DFT results

crystal & symmetry & case & functional & result \\
\hline
Rh$_3$Nb$_{13}$ & No. 38 & - & DFT-r2SCAN & net magnetic moment μ 0.00 μB per atom \\
A15 Mo3Al & Pm-3n & (100) surface & RPBE & ΔE_O (RPBE) -1.44 eV; ΔE_C (RPBE) 1.41 eV; difference in energy of adsorption (C minus O) at the GGA-RPBE level 2.85 eV \\